Task: estimate the HISS result for oxygen vacancy in low-density amorphous InGaZnO4 (5.53 g/cm³) (168-atom model no. 7) (remark: a learned potential made the glass; not checked against measurements; the highest saddle's energy is only estimated).
Answer: long-range migration barrier from the lowest-energy site, charge state +2 1.82 eV